DFT results

formula & system & method & remark & length of the shortest adsorbate-to-surface Ta-F bond [angstrom] & largest change in tantalum-nitrogen bond length on adsorption [angstrom] & largest change in carbon-nitrogen bond length on adsorption [angstrom] & largest change in carbon-hydrogen bond length on adsorption [angstrom] \\
\hline
Ta(NtBu)(NEt2)3 adsorbed on fluorinated rutile SnO2(110), with 4.7 terminal F and 4.7 bridging F per nm² & coverage 0.58 per nm², intact & r2SCAN+rVV10 & the gap nearly closes, so it's sensitive to the cell and method & 2.27 & 0.147 & -0.015 & -0.010 \\